DFT results

## FeB-type TiSi (Pnma), (001) surface, 10.0 Å film
BLYP results
DOS within ~0.2 eV of E_F: 0.889 states/eV per atom

## Cu2Sb-type MnAlGe, (100) surface, 7.7-Å-thick slab
DFT-PBEsol results
DOS within ~0.2 eV of E_F: 0.678 states/eV per atom
spin polarisation of the electronic states near the Fermi level: -14.53 %
maximum local spin moment: 2.578 Bohr magnetons

## Ba2GeSi, film with its surfaces parallel to the (010) planes, thickness: approx. 8 Å, indexing: ordered cell, substitution: Pb for outermost Si
PBE+D3(BJ) results
DOS within ~0.2 eV of E_F: 0.920 states/eV per atom

## lanthanum boride LaB12 (#225), (001) surface, 7.6-Å-thick slab
PBE+D3 results
DOS within ~0.2 eV of E_F: 0.421 states/eV per atom